Simulation summary

| Compound | Symmetry | observed | Method | Remark | Result |
|---|---|---|---|---|---|
| orthorhombic IrMgO4 | No. 30 | - | r2SCAN | - | unsigned on-site spin magnetic moment (Ir, w/ SOC) 0.68 μB |
| monoclinic UBi2Na3Se6 | No. 12 | - | r2SCAN+rVV10 | - | minimum Bi–Se interatomic distance 2.95 Å; minimum U–Se interatomic distance 2.95 Å; minimum Na–Se interatomic distance 2.99 Å |
| Ca3Mg7Sn4 | C2/m | - | r2SCAN | - | real part of the dielectric function at 633 nm 6.6; ε_2 at 633 nm 25 |
| orthorhombic Na2RbB6O10Br | No. 62 | - | r2SCAN shifted to the HSE06 gap | - | long-wavelength index of refraction 1.57; ε_∞ 2.48; real refractive index (589 nm) 1.59; zero-frequency electronic birefringence Δn(0) 0.012; optical birefringence at 589 nm 0.012; reciprocal dispersive power 62 |
| rhombohedral HgSrO2 | No. 166 | - | r2SCAN | - | minimum Hg–O interatomic distance 1.96 Å; minimum Sr–O interatomic distance 2.52 Å |
| orthorhombic InTa7 | No. 65 | - | r2SCAN | metallic, and in good metals electrons carry most of the heat | B/G 2.69; longitudinal wave velocity 4.20 km/s; sound velocity v_T (shear mode) 2.09 km/s; average speed of sound 2.35 km/s; T_D 265 K; minimum lattice thermal conductivity 0.67 W m-1 K-1 |
| trigonal ordered W0.5Mo0.5Te0.5SeS0.5 | No. 156 | - | r2SCAN+rVV10 | - | real part of the dielectric function at 633 nm 20; ε_2 at 633 nm 7.8 |
| monoclinic KCsF3 | No. 11 | - | r2SCAN | - | formation enthalpy -2.36 eV per atom |
| Ta2VB6 | P6/mmm | - | r2SCAN | - | B–B nearest-neighbor distance 1.74 Å; minimum V–B interatomic distance 2.39 Å; minimum Ta–B interatomic distance 2.41 Å |
| SrSbS3 | C2/m | - | r2SCAN+rVV10 | - | formation enthalpy -1.05 eV per atom |
| orthorhombic La3SbP2 | No. 71 | - | r2SCAN+rVV10 | - | interband ε_2 at 0.5 eV 10; interband ε_2 at 0.75 eV 10; interband ε_2 at 1 eV 9.8; interband ε_2 at 1.25 eV 9.2; interband ε_2 at 1.5 eV 9.0; interband ε_2 at 2 eV 8.6 |
| rhombohedral BiAu3Mg4 | No. 166 | - | r2SCAN | - | EFG tensor eigenvalue V_zz for Bi 36.4 ×10²¹ V/m²; η_Q(Bi) 0.00; size of the Bi NMR quadrupolar coupling C_Q 371 MHz; highest zero-field quadrupole resonance frequency of the Bi nuclei 61.9 MHz |
| monoclinic AuCoS2 | No. 13 | - | r2SCAN | - | stiffness coefficient c46 0.3 GPa |
| orthorhombic Bi3NF6 | No. 57 | - | r2SCAN | - | B/G 2.04; longitudinal wave velocity 3.63 km/s; sound velocity v_T (shear mode) 1.97 km/s; average speed of sound 2.20 km/s; T_D 264 K; minimum lattice thermal conductivity 0.68 W m-1 K-1 |
| K2CuSb | Cmcm | - | r2SCAN+rVV10 shifted to the HSE06 gap | - | refractive index along the a axis at 589 nm 2.68; n (E ∥ b, λ = 589 nm) 3.25; n_c(589 nm) 3.27 |
| Ca2Ni3ZnSi4 | P-4m2 | - | r2SCAN | - | average volume per atom 15.4 Å3/atom |
| M2-phase VO2 | - | VO2 (P21/c): refractive index = 2.51 (at 630 nm), electronic permittivity = 9.7 | r2SCAN+U shifted to the HSE06 gap | - | long-wavelength index of refraction 2.71; ε_∞ 7.33; real refractive index (589 nm) 3.10; zero-frequency electronic birefringence Δn(0) 0.158; optical birefringence at 589 nm 0.333; threshold energy for direct absorption of 1 per micrometer 2.20 eV |
| trigonal CrCoAgF6 | No. 163 | - | r2SCAN+U | - | calculated band gap E_g 3.18 eV |
| C2H10As2N2O4 | C2/c | - | r2SCAN+rVV10 | - | minimum H–N interatomic distance 1.04 Å; minimum C–H interatomic distance 1.09 Å; minimum H–O interatomic distance 1.64 Å; minimum As–O interatomic distance 1.72 Å |
| Y2Co3Ga | P63/mmc | - | r2SCAN | - | yttrium 4d density of states at the Fermi energy per eV per yttrium atom 0.33; cobalt 3d density of states at the Fermi energy per eV per cobalt atom 0.52; gallium 4s density of states at the Fermi energy per eV per gallium atom 0.010; gallium 4p density of states at the Fermi energy per eV per gallium atom 0.41 |
| tetragonal GaIn4RhSc | No. 123 | - | r2SCAN | - | EFG tensor eigenvalue V_zz for In 18.5 ×10²¹ V/m²; η_Q(In) 0.61; size of the In NMR quadrupolar coupling C_Q 346 MHz; highest zero-field quadrupole resonance frequency of the In nuclei 55.9 MHz; EFG tensor eigenvalue V_zz for Ga 3.04 ×10²¹ V/m²; η_Q(Ga) 0.00 |
| orthorhombic UKCsSe4 | No. 63 | - | r2SCAN+rVV10 | - | average QTAIM charge of Cs 0.80 e; average QTAIM charge of K 0.86 e; average QTAIM charge of U 1.96 e; average QTAIM charge of Se -0.90 e |
| C13H10BrN3O2 | P-1 | - | r2SCAN+rVV10 | - | splitting of the top two valence bands 0.00 eV |
| C9H9N3O6 | P-1 | - | r2SCAN+rVV10 | - | 2p orbital population per N atom (occupied states) 2.8; DOS-weighted average of E − E_VBM over occupied N 2p states -5.07 eV |